Calculations on TaTiCu3Ga (Amm2) with optB86b-vdW (remark: doubtful: it includes the strain energy of another functional's geometry) yield a mixing energy relative to Ti2Cu3Ga and Ta2Cu3Ga in the Cmmm structure of 16.42 meV atom⁻¹.